{"formula": "cubic AlNb₆V", "sg": "Pm3̄", "xc": "WC", "electronic DOS in a window of about ±0.2 eV centered on the Fermi energy [states/eV per atom]": 1.066}
{"formula": "orthorhombic CdMg₂Se₂Te", "sg": "Cmc2₁", "xc": "PET-OMat-S (machine-learned potential)", "lowest optical-branch frequency at the BZ center (negative for an imaginary mode) [cm^-1]": 38.47}
{"formula": "trigonal CaClI", "sg": "P3m1", "xc": "r²SCANh", "theoretical band gap Eg [eV]": 5.00}
{"formula": "tetragonal AgBe₂GaSe₄", "sg": "I4̄2m", "xc": "DFT (r2SCAN)", "remark": "without LO-TO splitting", "maximum zone-center phonon frequency (no LO-TO splitting) [cm^-1]": 481}
{"formula": "trigonal aluminium antimonate (AlSbO₄)", "sg": "P3₁21", "case": "on the lattice of AlAsO4", "xc": "r²SCAN+D4", "remark": "without LO-TO splitting", "maximum zone-center phonon frequency (no LO-TO splitting) [cm^-1]": 944}
{"formula": "Ge2BiInSe5", "sg": "Cm", "xc": "TASK", "theoretical minimum direct energy gap [eV]": 1.070}
{"formula": "BaAgGa3", "sg": "I4mm", "case": "+2.4% biaxial strain in the (001) plane, other dimensions held", "xc": "DFT (PBEsol)", "electronic DOS in a window of about ±0.2 eV centered on the Fermi energy [states/eV per atom]": 0.441, "E_strained − E_unstrained [meV/atom]": 9.010, "mean in-plane stress (negative in compression) [GPa]": 2.570}
{"formula": "orthorhombic Al₂B₄N₃P₃", "sg": "C222", "xc": "PET-OMat-S (machine-learned potential)", "average volume per atom [A^3/atom]": 10.3}
{"formula": "rhombohedral AlGa₄PSb₄", "sg": "R3m", "xc": "DFT (PBEsol)", "remark": "without LO-TO splitting", "maximum zone-center phonon frequency (no LO-TO splitting) [cm^-1]": 340}
{"formula": "orthorhombic AlBaLi₂S₄", "sg": "I222", "xc": "PET-OMAD-S (machine-learned potential)", "lowest optical-branch frequency at the BZ center (negative for an imaginary mode) [cm^-1]": 89.85}
{"formula": "monoclinic AlAs₂Ga₂InSb₂", "sg": "Cm", "case": "-1% uniaxial strain along [001]", "xc": "DFT (r2SCAN)", "remark": "without LO-TO splitting", "maximum zone-center phonon frequency (no LO-TO splitting) [cm^-1]": 340}
{"formula": "NbPd2Pt", "sg": "P4/mmm", "xc": "MS-B86bl", "ΔHf [eV/atom]": -0.45}
{"formula": "tetragonal C₃TaZr₂", "sg": "P4/nmm", "xc": "hybrid DFT (HSE06)", "remark": "doubtful: it includes the strain energy of another functional's geometry", "ΔHf [eV/atom]": -0.93}
{"formula": "orthorhombic Hf₂N₂S", "sg": "Immm", "case": "-3.6% uniaxial strain along [010], other dimensions held", "xc": "sX-LDA", "theoretical band gap Eg [eV]": 2.65}
{"formula": "tetragonal CaCuGa₂Pd", "sg": "I4̄m2", "xc": "DFT (r2SCAN)", "average volume per atom [A^3/atom]": 18.4}
{"formula": "hexagonal Au₃CaCu₂", "sg": "P6/mmm", "xc": "hybrid DFT (HSE06)", "theoretical band gap Eg [eV]": 0.00}
{"formula": "rhombohedral PbSe₂Sr", "sg": "R3̄m", "xc": "DFT (PBEsol)", "average volume per atom [A^3/atom]": 29.2}
{"formula": "monoclinic GeSSe₃Sn", "sg": "Pm", "xc": "PET-OMAD-S+D3(BJ) (machine-learned potential)", "bulk modulus K [GPa]": 47}
{"formula": "hexagonal AgGe₂Mg₄Pt", "sg": "P6̄m2", "xc": "PET-OMat-S (machine-learned potential)", "Voigt–Reuss–Hill shear modulus [GPa]": 27.49, "modulus of elasticity (Hill average) [GPa]": 72.82, "elastic stiffness coefficient c11 [GPa]": 119.7, "elastic stiffness coefficient c12 [GPa]": 82.41, "elastic stiffness coefficient c13 [GPa]": 28.48, "elastic stiffness coefficient c33 [GPa]": 115.0}
{"formula": "hexagonal C₂GeSi", "sg": "P6̄m2", "case": "-0.5% uniaxial strain along [11-20]", "xc": "GFN1-xTB (tight binding)", "E_strained − E_unstrained [meV/atom]": 0.433, "uniaxial stress σ (positive in tension) [GPa]": -1.524}
{"formula": "trigonal CGeSi₁₀", "sg": "P3m1", "case": "-3% biaxial strain in the (0001) plane, other dimensions held", "xc": "HSE12s", "theoretical band gap Eg [eV]": 0.15}
{"formula": "trigonal Cd₅MgSe₂Te₄", "sg": "P3m1", "xc": "DFT (PBEsol)", "ΔHf [eV/atom]": -0.50}
{"formula": "trigonal HgMgSe₃Zn", "sg": "P3m1", "xc": "r²SCAN+D4", "remark": "without LO-TO splitting", "maximum zone-center phonon frequency (no LO-TO splitting) [cm^-1]": 300}
{"formula": "orthorhombic CdHg₄Se₅", "sg": "Imm2", "xc": "BLYP", "remark": "doubtful: it includes the strain energy of another functional's geometry", "ΔHf [eV/atom]": -0.35}
{"formula": "InGaS2", "sg": "R3m", "case": "-2% biaxial strain in the (0001) plane", "xc": "PBEsol on HSE06 bands+SOC", "hole mobility μh at 300 K (averaged over directions) [cm2/V·s]": 48.65, "average hole mobility in the strained plane at 300 K [cm2/V·s]": 10.95, "hole mobility perpendicular to the strained plane at 300 K [cm2/V·s]": 124.0}
{"formula": "TaN", "sg": "I41md", "case": "+0.8% biaxial strain in the (001) plane", "xc": "hybrid DFT (HSE06)", "theoretical band gap Eg [eV]": 1.05, "observed": "unstrained TaN (ε, hexagonal B35): band gap = 0 eV (a metal, no gap)"}
{"formula": "orthorhombic Mg₂Pb₂S₃Se", "sg": "Pmm2", "xc": "hybrid DFT (HSE06)", "theoretical band gap Eg [eV]": 1.44}
{"formula": "Ni2In-type CoGeMn", "case": "+3% uniaxial strain along [11-20], other dimensions held", "xc": "SevenNet-0 (machine-learned potential)", "lowest optical-branch frequency at the BZ center (negative for an imaginary mode) [cm^-1]": -69.84}
{"formula": "rhombohedral HfO₃Zn", "sg": "R3c", "xc": "hybrid DFT (HSE06)", "theoretical minimum direct energy gap [eV]": 5.387}
{"formula": "monoclinic Cl₄GaSeTa", "sg": "C2", "xc": "DFT (PBEsol)", "average volume per atom [A^3/atom]": 25.9}
{"formula": "trigonal Ga₂LaMgNi₂", "sg": "P3̄m1", "xc": "DFT (PBEsol)", "average volume per atom [A^3/atom]": 17.6}
{"formula": "K2ScSbS4", "sg": "P2/m", "xc": "DFT (r2SCAN)", "ΔHf [eV/atom]": -1.43}